- Al6As5Sb (C222), at 1 GPa: B3LYP theoretical lowest direct band-gap energy E_dir 2.381 eV
- RbLi2BiBr3Cl3 (P1), -0.5% biaxial strain in the (100) plane: HSE theoretical lowest direct band-gap energy E_dir 4.565 eV
- monoclinic In2BiSbS2 (Cm, monoclinic), uniaxial strain ε = -3% along [010]: r²SCAN+D3(BJ) theoretical lowest direct band-gap energy E_dir 1.058 eV
- triclinic KGaGeSeS3 (P1, triclinic): HSE theoretical lowest direct band-gap energy E_dir 3.513 eV